Relaxed structures from a DFT study of a free-standing 1.27 nm thick (110) film of TiAl (P4/mmm); indices of the four-atom cell, 9 atomic layers, both faces Al-terminated

They can include metastable forms, forms that only their symmetry keeps from distorting, and reference structures, such as a clean host or a free molecule. Many lattices were held, and may come from another functional.

A film (5 Al and 4 Ti atoms), relaxed in PBEsol:
9
Lattice="2.8119 0 0 0 4.0631 0 0 0 26.2" pbc="T T F"
Al 0 0 7.619
Ti 1.406 2.032 8.917
Al 0 0 10.321
Ti 1.406 2.032 11.729
Al 0 0 13.1
Ti 1.406 2.032 14.471
Al 0 0 15.879
Ti 1.406 2.032 17.283
Al 0 0 18.581

A film (5 Al and 4 Ti atoms), relaxed in r2SCAN:
9
Lattice="2.8119 0 0 0 4.0631 0 0 0 26.2" pbc="T T F"
Al 0 0 7.587
Ti 1.406 2.032 8.879
Al 0 0 10.299
Ti 1.406 2.032 11.72
Al 0 0 13.1
Ti 1.406 2.032 14.48
Al 0 0 15.901
Ti 1.406 2.032 17.321
Al 0 0 18.613
